DFT results

compound  space group  system  method  nearest-neighbor distance of F in bulk, q = -1 [Å]  Löwdin charge of F in the bulk, charge state -1 [e]
GaAs  F-43m  interstitial F at the Ga core of the 90° Shockley partial, Burgers vector 1/6⟨112⟩, line along ⟨110⟩, glide plane (111), core structure: glide set, with the double-period reconstruction, one defect per 16.0 Å of line  r2SCAN meta-GGA  2.30  -0.52